Simulation summary

| Formula | Space group | System | Functional | Remark | Result |
|---|---|---|---|---|---|
| wurtzite AlN with Ti on 2.08% of the cation sites and C on 2.08% of the anion sites | - | stress-free, one quasi-random Al47TiCN47 cell | r2SCAN+rVV10 | - | open-circuit LA velocity along c, v<sub>L</sub>^D 11.04 km/s |
| Sc adatom on free-standing 1H-WSe<sub>2</sub> monolayer with a W monovacancy | - | adatom arriving from the upper side, at its relaxed position | r2SCAN+rVV10 | - | Bader charge of Sc 1.63 e; Hirshfeld-partitioned spin magnetization on Sc 0.07 μB; net spin moment 3 μB; shortest Sc–Se interatomic distance 2.44 angstrom |
| wurtzite AlN co-doped with Mg (8.33% of cation sites) and Si (8.33% of cation sites) | - | film orientation (0001), -3% biaxial strain, Al<sub>40</sub>Mg<sub>4</sub>Si<sub>4</sub>N<sub>48</sub> simulation cell, one quasi-random structure | r2SCAN+rVV10 | - | volume per cation site 19.95 Å3; lattice constant ratio (c/a) 1.679; ū (cell-averaged internal parameter) 0.3734; average biaxial film stress σ<sub>f</sub> (compressive negative) -15.8 GPa |
| reaction of Ru(CH<sub>2</sub>CHCHCH<sub>2</sub>)(CO)<sub>3</sub> gas with 4 O<sub>2</sub> gas to form solid ruthenium, 4 CO<sub>2</sub>(g), 3 CO(g) and 3 H<sub>2</sub>(g) | - | - | r2SCAN+rVV10//rev-vdW-DF2 | this method missed its lab check, putting depositions too far uphill | reaction energy (electronic) -12.89 eV; thermodynamic driving force as ΔG of reaction at 200 °C, each gas at 1 bar -16.44 eV; thermodynamic driving force as ΔG of reaction at 300 °C, each gas at 1 bar -17.06 eV; thermodynamic driving force as ΔG of reaction at 400 °C, each gas at 1 bar -17.69 eV |
| hydrolytic Si–N scission mediated by aqueous H<sub>3</sub>PO<sub>4</sub> in a Si(NH<sub>2</sub>)<sub>3</sub>-NHSi(NH<sub>2</sub>)<sub>3</sub> cluster representing silicon nitride | - | explicit solvation by 3 further H2O, 1 mol dm⁻³ etchant, by an associative mechanism | LC-ωPBE-D3(BJ)/SMD//B3LYP-D4 | this method missed its lab check; probably overstates the barrier, as another protonated group would leave first; ωB97M-V's Si-N barriers are far below those from measured etch rates | Gibbs free energy barrier at 25 °C (largest rise from the reactants or any preceding minimum, including off-path minima) 48.6 kJ mol⁻¹; per-bond log10 TST rate (rate in s⁻¹) for 1 M etchant at T = 25 °C 4.3 |
| amorphous phase of InGaZnO<sub>4</sub> (270 K/ps quench) | - | O atom (of a hydroxyl; neighbours Zn at 1.98 Å (which has 4 O), Zn at 2.03 Å (4 O), In at 2.31 Å (4 O); H at 1.000 Å; 1.0 Å from the defect) at interstitial H (charge -1; as a hydroxyl; nearest metals Zn at 2.5 Å, Ga at 2.6 Å, Zn at 2.6 Å, Ga at 2.8 Å and In at 2.8 Å) | r2SCAN | not checked against measurements; a learned potential made the glass; it may ionize in a larger cell; metals trap two of the electrons, and in HSE06 such forms are almost never as stable as charge +1; without the cell's charged background, about 0.2 eV higher per unit of positive charge; with the core hole its sign may differ | O 1s XPS binding energy shift (initial-state approximation) referenced to the mean of all O sites in the defect-free film 0.55 eV; O 1s binding energy shift without final-state effects, relative to the same atom in the absence of the defect 0.83 eV |
| CH<sub>2</sub>CO(ads) → CH<sub>2</sub>C(ads) + O(ads) on the Ir(211) surface | - | - | rev-vdW-DF2 | - | stretched C-O bond length in the TS geometry (bond breaking) 1.83 angstrom; magnitude of the imaginary vibrational wavenumber at the saddle point, slab kept rigid 463 1/cm; transition-state net Bader charge of the adsorbate -0.86 e; ZPE difference between transition state and initial state -0.01 eV |
| pseudomorphic Pd on Mo(110) | - | - | rev-vdW-DF2 | the same calculation in r2SCAN+rVV10 missed its lab check on wetting | ΔE<sub>f</sub> (ML 1) per atom vs. unstrained bulk metal, negative for wetting -0.78 eV; energy cost per atom of growing monolayer 2 from strain-free bulk metal 0.04 eV; energy cost per atom of growing monolayer 3 from strain-free bulk metal 0.13 eV; surface energy change Δγ at 1 ML, with the film metal referenced to its bulk -1.78 J/m²; first-layer binding energy per atom with respect to isolated gas-phase atoms (positive if bound) 4.80 eV; E<sub>buried</sub> − E<sub>overlayer</sub> per film atom, for the first monolayer under the top substrate layer 1.00 eV |
| oxygen vacancy in amorphous mixed Ga–Zn oxide, metal ratio Ga:Zn = 1:2 | - | site-averaged value | HSE06 (relaxed in HSE06) + transition-state theory with r2SCAN prefactors | a learned potential made the glass; not checked against measurements | log10(k/s⁻¹) for the lowest-barrier vacancy jump at 100 °C, q = +2 3.0; log10(k/s⁻¹) for the lowest-barrier vacancy jump at 250 °C, q = +2 5.9; log10(k/s⁻¹) for the lowest-barrier vacancy jump at 400 °C, q = +2 7.5 |
| amorphous Si<sub>3</sub>N<sub>4</sub> surface with 4.3 NH<sub>2</sub> and 4.3 NH groups per nm² | - | Hf atom (in C6H18HfN3; bonded to 3 N, and to 2 N of the surface) of the adsorbed product of the step N-H* + Hf(NMe2)4 → N-Hf(NMe2)3* + HNMe2, coverage = 0.86/nm2 | HSE06 ΔSCF on r2SCAN+rVV10 geometries | not checked against measurements; one small patch, and a learned potential made the glass; the surface is metastable, as it has a lower form; the product may have lower forms; less sure for a transition metal in a compound | Hf 4f7/2 binding energy shift relative to Hf bonded to 4 N in gas-phase Hf(NMe2)4 -0.43 eV |
| amorphous SiO2 with 4.1 OH per nm² | - | reaction O-H* + SiMe3(NMe2) → O-SiMe3* + HNMe2 (first ligand exchange), 1.45 nm² cell | rev-vdW-DF2//r2SCAN+rVV10 | r2SCAN+rVV10 missed its lab check on barriers; a barrierless path may exist; a higher saddle may lie on the way; one patch of a glass that a learned potential made; the saddle covers only a later part of the step | activation barrier relative to the start of the reaction pathway 0.81 eV; TS energy vs. separated reactants -0.59 eV; E<sub>b</sub>,rev referenced to the adsorbed products 0.80 eV; overall barrier height, largest energy difference between any state and a later, higher one, counting desorption 0.81 eV |
| N<sub>2</sub>O* on Co(0001) | - | - | optB88-vdW//rev-vdW-DF2 | the same calculation in rev-vdW-DF2 missed its lab check on binding energies; some starts fell apart, so it may be short-lived | ΔG<sub>ads</sub> (harmonic approximation, 200 °C, 10 Pa) 0.34 eV; ΔG<sub>ads</sub> (harmonic approximation, 300 °C, 10 Pa) 0.58 eV; ΔG<sub>ads</sub> (harmonic approximation, 400 °C, 10 Pa) 0.83 eV |
| gaseous Re(O)H | - | name: hydridooxorhenium | r2SCAN-D4//ωB97X-D3(BJ) | not checked against measurements; a ground state's spin is unsure | vertical IE 8.73 eV; adiabatic ionization energy (AIE) 8.63 eV; EA_vert 1.21 eV; electron affinity E(optimized neutral) − E(optimized anion) 1.29 eV |
| tetragonal (P42/nmc) phase of ZrO<sub>2</sub> doped with La on 6.25% of cation sites, with 1.56% of the O sites vacant for charge compensation | - | epitaxial constraint: polar phase (111), biaxial strain +1%, orientation of lowest energy for this phase, 1 SQS, Zr<sub>30</sub>La<sub>2</sub>O<sub>63</sub> | PBEsol | not checked against measurements; the tetragonal cell is distorted, and is tetragonal only on average | calculated VBM–CBM gap (counting any defect levels) 3.90 eV |
| gas-phase abstraction pathway from Ga(C<sub>2</sub>H<sub>5</sub>)<sub>3</sub> + H to Ga(C<sub>2</sub>H<sub>4</sub>)(C<sub>2</sub>H<sub>5</sub>)<sub>2</sub> + H<sub>2</sub> | - | - | PW6B95-D3(BJ)//ωB97X-D3(BJ) | the same calculation in ωB97M-V missed its lab check on activation energies | enthalpic barrier at 298 K from infinitely separated reactants along the doublet reaction path 4.5 kJ mol⁻¹ |
| amorphous indium gallium zinc oxide with an atomic ratio of In:Ga:Zn = 1:3:6 | - | O atom (bonded to 1 Ga and 3 Zn; 2.54 Å from the defect) at interstitial H (charge +1; as a hydroxyl; nearest metals Ga at 2.4 Å, Zn at 2.4 Å, Zn at 2.6 Å, Ga at 3.2 Å and Zn at 3.4 Å) | r2SCAN | such values missed their lab check; a learned potential made the glass; the sign means little, as η is near 1 | C_Q (e²qQ/h) of ¹⁷O 3.52 MHz; EFG asymmetry parameter η 0.92 |
| reaction MoH2Cp2* + H* → MoHCp2* + H2* on Si-terminated Mo3Si(110) | - | - | harmonic transition-state theory on optB88-vdW//rev-vdW-DF2 | the same calculation in rev-vdW-DF2 missed its lab check on barriers | log10 of the forward rate constant in site⁻¹ s⁻¹ at 200 °C and unit coverages 11.5; log10 of the forward rate constant in site⁻¹ s⁻¹ at 300 °C and unit coverages 11.9; log10 of the forward rate constant in site⁻¹ s⁻¹ at 400 °C and unit coverages 12.1; log₁₀(k_−1/s⁻¹), reverse step, per site with θ = 1 for each reacting adsorbate, T = 300 °C 9.5 |
| m-hafnia | - | technetium dopant on a hafnium site, net spin 0 μB at charge +3 and 1 μB at charge +2 | HSE06 | such energies were too low in their lab check | vertical photoluminescence energy for electron capture at charge +3 4.38 eV |
| clean W(110) | - | bis(tert-butylimido)bis(dimethylamido)molybdenum adsorbed on a full inhibitor layer of 3-hexyne (bound by hexyne → C6H9* + ½ H2; 3.4 per nm²), less one molecule per cell,, 1.48 nm² supercell, gas pressure 10 Pa | transition-state theory on optB88-vdW//r2SCAN+rVV10 | not checked against measurements; with estimated vibrations | base-10 logarithm of the equilibrium fractional coverage of the intact adsorbate at 250 °C, without reactions -5.6 |
| WCl<sub>5</sub>(ads) on surface-fluorinated α-phase Al<sub>2</sub>O<sub>3</sub>(0001) with 15.3 bridging F per 100 Å² | - | coverage 0.73 × 10¹⁴ cm⁻², molecular state | r2SCAN+rVV10 | - | nearest nonbonded approach of adsorbate Cl to surface F 3.18 angstrom; maximum adsorption-induced W–Cl bond length change 0.005 angstrom |
| sinoite (Si<sub>2</sub>N<sub>2</sub>O) | - | vacancy–aluminum defect pair (V<sub>O</sub>–Al<sub>Si</sub>), charge 0, spin 1/2, about C1 symmetry, nucleus: N with 2 Si at 1.69 to 1.70 Å and 1 Al at 1.80 Å, 3.88 Å from the atom with the most spin | HSE06 | this charge is never the stable one | net p-electron spin within the atom's projector augmented-wave sphere 0.017 electrons |
| h-BN | P63/mmc | interstitial Zn | DD-RSH-CAM | a lower state may be missing; this method missed its lab check | most positive stable charge 2 e; lowest stable net charge -1 e |
| clean Cu(111) | - | C atom (bonded to 3 H and Al; one of 2 alike) of intact adsorbed AlMe3, coverage = 1.14/nm2 | PBEsol ΔSCF on r2SCAN+rVV10 geometries | not checked against measurements | ΔBE(C 1s) vs. C bonded to 3 H and Al in AlMe3(g) (adsorbate-free surface work function added) -1.69 eV |
| a-ZrO<sub>2</sub> | - | one H2 molecule, site of lowest insertion energy in one supercell, nearest atom of the unperturbed glass 2.39 Å from its center, tightest contact H–O 2.18 Å, thermal motion neglected | r2SCAN+rVV10 | a learned potential made the glass; for the intact gas, which may also react with the glass | guest harm. vib. freq. (highest, glass fixed) 4180 1/cm; ω<sub>harm</sub> of the guest (2nd highest mode, fixed host) 840 1/cm; 3rd largest harmonic wavenumber of the guest species with the host immobilized 660 1/cm; 4th highest guest harmonic frequency in the frozen-host approximation 470 1/cm; 5th highest guest harmonic frequency in the frozen-host approximation 380 1/cm; 6th highest guest harmonic frequency in the frozen-host approximation 180 1/cm |